crystal	symmetry	method	result
Ca5Ge2Sb2	Cmce	r²SCAN+rVV10	field gradient Vzz (Ge) -1.50 ×10²¹ V/m²; field gradient's asymmetry (Ge) 0.92; quadrupole coupling size (Ge) 7.12 MHz; highest NQR line (Ge) 1.10 MHz; field gradient Vzz (Sb) -2.47 ×10²¹ V/m²; field gradient's asymmetry (Sb) 0.56
Cu4In3AlSe8	P1	r2SCAN meta-GGA	field gradient Vzz (Al) 0.053 ×10²¹ V/m²; field gradient's asymmetry (Al) 0.72; quadrupole coupling size (Al) 0.186 MHz; highest NQR line (Al) 0.052 MHz